Compound; Symmetry; Theory; Magnetic moment [μB/atom]
GaV₄O₈; C2, #5; r2SCAN; 0.00
SrTiCu; P4mm; r2SCAN; 0.00
Pt₂TcO₆; P3̄1m, #162; r2SCAN; 0.00
YHfGe₂N₅; P4̄2m, #111; r2SCAN; 0.00